Computed values

When intermetallic La₄MgNi in F4̄3m, no. 216 is calculated with r2SCAN meta-GGA, the elastic shear modulus is 15 GPa and the tensile modulus is 40 GPa.
When the (100) facet of PbSiC₂ in I4̄2d, no. 122 is calculated with r2SCAN meta-GGA (remark: may be polar), the surface formation energy is 1.84 J/m^2.
When Sn₂WO₅ (tin tungsten oxide) in P2₁/c, no. 14 is calculated with r2SCAN+rVV10, the formation energy is -1.89 eV atom⁻¹.
We ran r2SCAN meta-GGA on Y₇ZnS₅ (yttrium zinc sulfide) in Cmcm, no. 63 and found that its net spin moment is 0.00 μB per atom.
When PbGe₂O₅ in P2₁/c, no. 14 is calculated with HSE06 hybrid DFT, the net spin moment is 0.00 μB per atom.
When Ti₂NbN₄ (titanium niobium nitride) in P3̄m1, no. 164 is calculated with r2SCAN meta-GGA, the mean atomic volume is 9.9 Å³/atom.
We ran r2SCAN meta-GGA on the (112) facet of intermetallic YPtAl in Pnma, no. 62 and found that its surface formation energy is 1.47 J/m^2.
When intermetallic ZrIrPt₂ in P4/mmm, no. 123 is calculated with r2SCAN meta-GGA, the elastic shear modulus is 127 GPa and the tensile modulus is 327 GPa.